Simulation summary

TASK predicts that the Cl-decorated V_O near the interface between the (100) face of orthorhombic HfO₂ and amorphous SiO₂ (offset 0.7 Å from interface no. 1 toward the interior of the orthorhombic HfO₂) (remark: one site in one model; a metastable level in HSE06; the same calculation in HSE06 missed its lab check) has a thermodynamic transition level (+1/0) with respect to the valence band maximum of orthorhombic HfO₂ of 5.29 eV and a thermodynamic transition level (0/-1) with respect to the valence band maximum of orthorhombic HfO₂ of 4.94 eV.